Computed values

## orthorhombic TaWSi in Ima2, No. 46, (010) facet, t$_{film}$ = 12.0 Å
DFT (r2SCAN) results
average nearest-neighbor distance ⟨d$_{NN}$⟩: 2.542 Å
film thickness measured between the outermost atomic centers: 10.58 Å
smallest interatomic separation: 2.415 Å

## La2IrGe, (100) film, about 11 Å thick (on the ordered crystal's own axes), with Y for the outermost La
DFT (PBEsol) results
average nearest-neighbor distance ⟨d$_{NN}$⟩: 2.791 Å
height difference Δz between the highest and lowest atoms: 9.236 Å
d$_{NN}$ between a substituted site and the rest of the film: 2.839 Å

## tetragonal NiAu$_2$ in I4/mmm, No. 139, (110) facet, t$_{film}$ = 4.0 Å
DFT (PBEsol) results
average nearest-neighbor distance ⟨d$_{NN}$⟩: 2.544 Å
film thickness measured between the outermost atomic centers: 2.123 Å
smallest interatomic separation: 2.544 Å

## tetragonal Ti$_4$Al$_5$ in I4/mmm, No. 139, (110) facet, t$_{film}$ = 18.3 Å
DFT (r2SCAN) results
average nearest-neighbor distance ⟨d$_{NN}$⟩: 2.735 Å
film thickness measured between the outermost atomic centers: 16.42 Å
smallest interatomic separation: 2.689 Å

## trigonal Ba$_3$Se$_2$Po in P$\bar{3}$m1, No. 164, (11$\bar{2}$0) facet, t$_{film}$ = 9.5 Å
hybrid DFT (HSE06) results
average nearest-neighbor distance ⟨d$_{NN}$⟩: 3.212 Å
film thickness measured between the outermost atomic centers: 7.798 Å
smallest interatomic separation: 3.158 Å

## cubic Cr in Pm$\bar{3}$n, No. 223, (001) facet, t$_{film}$ = 6.2 Å
DFT (r2SCAN) results
average nearest-neighbor distance ⟨d$_{NN}$⟩: 2.295 Å
film thickness measured between the outermost atomic centers: 4.471 Å

## rhombohedral PbSnSSe in R3m, No. 160, (11$\bar{2}$0) facet, t$_{film}$ = 4.2 Å
hybrid DFT (HSE06) results
average nearest-neighbor distance ⟨d$_{NN}$⟩: 2.707 Å
film thickness measured between the outermost atomic centers: 2.236 Å
smallest interatomic separation: 2.631 Å

## HfNb2N in P4/nmm, (100) surface, 8.1 Å film
DFT (r2SCAN) results
average nearest-neighbor distance ⟨d$_{NN}$⟩: 2.290 Å
film thickness measured between the outermost atomic centers: 6.646 Å
smallest interatomic separation: 1.992 Å

## cubic ScZrPtPd in F$\bar{4}$3m, No. 216, (110) facet, t$_{film}$ = 4.6 Å
DFT (r2SCAN) results
average nearest-neighbor distance ⟨d$_{NN}$⟩: 2.668 Å
film thickness measured between the outermost atomic centers: 2.546 Å
smallest interatomic separation: 2.657 Å

## CaMgGe in Pnma, (001) surface, 12.4 Å film
hybrid DFT (HSE06) results
average nearest-neighbor distance ⟨d$_{NN}$⟩: 2.804 Å
film thickness measured between the outermost atomic centers: 11.27 Å
smallest interatomic separation: 2.664 Å

## tetragonal IrCo$_4$Al$_5$ in P4/mmm, No. 123, (101) facet, t$_{film}$ = 11.2 Å
DFT (r2SCAN) results
average nearest-neighbor distance ⟨d$_{NN}$⟩: 2.447 Å
film thickness measured between the outermost atomic centers: 10.69 Å
smallest interatomic separation: 2.377 Å

## rhombohedral BaBi$_2$O$_4$ in R$\bar{3}$m, No. 166, isolated sheet, number of layers: 1
HSE06+D3 results
average nearest-neighbor distance ⟨d$_{NN}$⟩: 2.185 Å
height difference Δz between the highest and lowest atoms: 6.631 Å
lattice parameter a: 4.003 Å

## ordered Ba$_{0.75}$Sr$_{0.25}$, thin (001)-oriented layer, t$_{film}$ ≈ 14 Å, surface ∥ parent {110}_cubic, outermost Ba → La
DFT (PBEsol) results
average nearest-neighbor distance ⟨d$_{NN}$⟩: 3.617 Å
height difference Δz between the highest and lowest atoms: 10.51 Å
d$_{NN}$ between a substituted site and the rest of the film: 3.611 Å

## rhombohedral KClF$_6$ in R$\bar{3}$, No. 148, (11$\bar{2}$0) facet, t$_{film}$ = 11.2 Å
DFT (r2SCAN) results
average nearest-neighbor distance ⟨d$_{NN}$⟩: 1.916 Å
film thickness measured between the outermost atomic centers: 10.29 Å
smallest interatomic separation: 1.740 Å

## orthorhombic Pt$_6$Ni$_5$P in Immm, No. 71, (001) facet, t$_{film}$ = 17.2 Å
DFT (r2SCAN) results
average nearest-neighbor distance ⟨d$_{NN}$⟩: 2.465 Å
film thickness measured between the outermost atomic centers: 15.73 Å
smallest interatomic separation: 2.237 Å

## CoCu3Al4 in P4/mmm, (110) surface, 6.2 Å film
DFT (r2SCAN) results
average nearest-neighbor distance ⟨d$_{NN}$⟩: 2.512 Å
film thickness measured between the outermost atomic centers: 4.264 Å
smallest interatomic separation: 2.434 Å